Within r²SCAN+rVV10, a MoO2(100) (P42/mnm)/Cr3C2(001) (Pnma) junction is found to have a work of separation (WoS) of 3.09 J/m2, a shortest film–substrate distance of 1.77 angstrom and a ΔΦ (MoO2 relative to Cr3C2) of 1.48 eV. a MgO(100) (Fm-3m)/K3P(0001) (P63/mmc) junction was studied in r²SCAN+rVV10, where its work of separation (WoS) equals 0.254 J/m2 and its shortest film–substrate distance equals 2.87 angstrom. Within r²SCAN+rVV10, R-3m Sr3P2O8(0001) on P63mc ZnO(10-10) is found to have a work of separation (WoS) of 0.973 J/m2, a shortest film–substrate distance of 2.06 angstrom and an interface dipole potential of -2.06 eV. P4/nmm CaHBr(001) on F-43m GaAs(100), fit 2 was studied in r²SCAN+rVV10, where its work of separation (WoS) equals 0.384 J/m2, its shortest film–substrate distance equals 3.05 angstrom and its interface dipole potential equals -0.0297 eV. Within r²SCAN+rVV10, I-4 Ti3Ge(110) on Fm-3m Au(111) is found to have a work of separation (WoS) of 3.06 J/m2, a shortest film–substrate distance of 2.72 angstrom and a ΔΦ (Ti3Ge relative to Au) of -1.53 eV. a ZrSiS(001) (P4/nmm)/AlGaN2(010) (Pmc21) [wurtzite (10-10)] junction was studied in r²SCAN+rVV10 (remark: this method failed a lab check: work of separation), where its work of separation (WoS) equals 0.729 J/m2. a BeTe(100) (F-43m)/BaO2(001) (I4/mmm) junction was studied in r²SCAN+rVV10, where its work of separation (WoS) equals 1.29 J/m2, its shortest film–substrate distance equals 1.41 angstrom and its interface dipole potential equals 2.19 eV. an AgInS2(110) (I-42d)/InSb(110) (F-43m) junction was studied in r²SCAN+rVV10, where its work of separation (WoS) equals 0.568 J/m2, its shortest film–substrate distance equals 2.54 angstrom and its interface dipole potential equals 0.537 eV. Within r²SCAN+rVV10, a Mg(0001) (P63/mmc)/Y2C(0001) (R-3m) junction is found to have a work of separation (WoS) of 1.70 J/m2, a shortest film–substrate distance of 3.23 angstrom and a ΔΦ (Mg relative to Y2C) of -0.124 eV. P-3m1 BaMg2As2(0001) on Fm-3m CaF2(111), fit 2 was studied in r²SCAN+rVV10, where its work of separation (WoS) equals 0.542 J/m2, its shortest film–substrate distance equals 1.96 angstrom and its interface dipole potential equals 0.622 eV. Within r²SCAN+rVV10, a C(0001) (P63/mmc)/SrNb4O6(001) (P4/mmm) junction is found to have a work of separation (WoS) of 0.809 J/m2, a shortest film–substrate distance of 2.97 angstrom and a ΔΦ (C relative to SrNb4O6) of 2.91 eV. Within r²SCAN+rVV10, a FeAl6(100) (Cmcm)/Cu(110) (Fm-3m) junction is found to have a work of separation (WoS) of 3.43 J/m2, a shortest film–substrate distance of 2.36 angstrom and a ΔΦ (FeAl6 relative to Cu) of -0.556 eV. Within r²SCAN+rVV10, a HfO2(010) (Pbca)/Cs2SnCl6(100) (Fm-3m) junction is found to have a work of separation (WoS) of 0.278 J/m2, a shortest film–substrate distance of 2.77 angstrom and an interface dipole potential of 2.27 eV. Within r²SCAN+rVV10, P63/mmc Ru2B3(10-12) on P63mc CdS(10-10) (remark: this method failed a lab check: work of separation) is found to have a work of separation (WoS) of 1.42 J/m2. Within r²SCAN+rVV10, a Ca3BiN(100) (Pm-3m)/LiTa3O8(010) (C2/c) junction is found to have a work of separation (WoS) of 2.45 J/m2, a shortest film–substrate distance of 1.88 angstrom and an interface dipole potential of -2.14 eV. a GaN(11-20) (P63mc)/AlGaN2(100) (Pmc21) [wurtzite (11-20)] junction, coincidence cell 3 was studied in r²SCAN+rVV10, where its work of separation (WoS) equals 4.93 J/m2, its shortest film–substrate distance equals 1.88 angstrom and its interface dipole potential equals 0.331 eV.